First-principles data

Li4SiGeS6 (space group P1)
functional: r2SCAN meta-GGA
mean electron effective mass: 1.30 electron masses

BaLi4As2 (space group R-3m, rhombohedral)
functional: HSE06 hybrid DFT
mean electron effective mass: 0.41 electron masses

La2AgAuO4 (space group P-1)
functional: DFT (PBEsol)
mean electron effective mass: 0.55 electron masses

C4H20B4Br2N2O6 (space group P-1), at 3 GPa
functional: r2SCAN+D3(BJ)
remark: doubtful
mean electron effective mass: 9.20 electron masses

C18H8N4O2 (space group C2/m, monoclinic)
functional: vdW-DF3-opt2
remark: doubtful
mean electron effective mass: 1.31 electron masses

CS2 (space group P42/mnm, tetragonal), at p = 0.5 GPa
functional: HSE06+D3
remark: doubtful
mean electron effective mass: 1.49 electron masses

9R-ZnS (space group R3m)
functional: DFT (PBEsol)
mean electron effective mass: 0.17 electron masses
observed: ZnS (hexagonal (C6v)): electron mass = 0.28 m_e (single crystal)

Nb2Rh2TlSb (space group I-42d, tetragonal)
functional: DFT (PBEsol)
mean electron effective mass: 0.26 electron masses

BaSrZrS4 (space group P21/m, monoclinic)
functional: DFT (PBEsol)
mean electron effective mass: 0.65 electron masses

LiNb13O33 (space group C2/m), +0.75% shear strain between [100] and [010]
functional: BEEF-vdW
remark: doubtful: the cells may differ in a second way, such as a distortion that only some of them made, so their differences needn't come from the stated change
mean electron effective mass: 0.88 electron masses

alpha-B2O3 (space group P3121), +1.5% uniaxial strain along [0001]
functional: GLLB-SC
remark: doubtful: the k-points may have missed a band edge, or a crossing of bands
mean electron effective mass: 1.75 electron masses

Cd3Be2Se4Te (space group R3m, rhombohedral)
functional: HSE06 hybrid DFT
mean electron effective mass: 0.15 electron masses

Cs8SeSTe2 (space group P2/m, monoclinic)
functional: vdW-DF-C09
mean electron effective mass: 0.34 electron masses

Pb2Ti4O9F2 (space group C2/m, monoclinic)
functional: optB88-vdW
mean electron effective mass: 1.73 electron masses

CaLiP (space group P63/mmc, hexagonal)
functional: SCAN+rVV10
mean electron effective mass: 0.52 electron masses

PtS2Cl6 (space group P-1, triclinic), at p = 4 GPa
functional: TASK
mean electron effective mass: 0.71 electron masses

Ag6TaNbS8 (space group P-4m2, tetragonal)
functional: r2SCAN meta-GGA
mean electron effective mass: 1.46 electron masses

In2Ga3As5 (space group Cm)
functional: r2SCAN meta-GGA
mean electron effective mass: 0.03 electron masses

Cs2SiAsP (space group Ima2, orthorhombic)
functional: DFT (PBEsol)
mean electron effective mass: 0.54 electron masses

NaAuSe (space group Cmcm, orthorhombic)
functional: r2SCAN meta-GGA
remark: doubtful
mean electron effective mass: 0.43 electron masses

Cs2InH5 (space group P4/mmm, tetragonal)
functional: HSE06 hybrid DFT
mean electron effective mass: 0.42 electron masses

LaYO2Te (space group I4mm, tetragonal), biaxial ε∥ = -1.6%, (001) plane
functional: DFT (PBEsol)
mean electron effective mass: 5.02 electron masses

BaGe3Te4 (space group Pm, monoclinic), under biaxial strain of +1.5% in the (100) plane, other dimensions fixed
functional: TASK
mean electron effective mass: 0.36 electron masses

Cs2AuBi (space group Cmcm)
functional: DFT (PBEsol)
mean electron effective mass: 0.21 electron masses

MgGaF5 (space group C2/c, monoclinic), biaxial ε∥ = -1.2%, (100) plane
functional: r2SCAN meta-GGA
mean electron effective mass: 0.57 electron masses

Na2YScTe4 (space group P2/m, monoclinic)
functional: vdW-DF-C09
remark: doubtful
mean electron effective mass: 0.52 electron masses

Ag2GeS3 (space group Cc, monoclinic), biaxial ε∥ = -3%, (001) plane
functional: r2SCAN meta-GGA
mean electron effective mass: 0.16 electron masses

RbKZnSe (space group F-43m, cubic)
functional: MS-B86bl
mean electron effective mass: 0.49 electron masses

CsKCa2Bi2 (space group P4mm)
functional: DFT (PBEsol)
mean electron effective mass: 0.16 electron masses

CaPb3Ge2O8 (space group C2), -0.5% uniaxial strain along [010]
functional: r2SCAN+SOC
mean electron effective mass: 1.27 electron masses

La4PdO7 (space group C2/m, monoclinic), -1.5% uniaxial strain parallel to [100]
functional: r2SCAN meta-GGA
remark: doubtful
mean electron effective mass: 0.48 electron masses

C5FeO5 (space group C2/c, monoclinic), at p = 1 GPa
functional: LDA+U
mean electron effective mass: 3.58 electron masses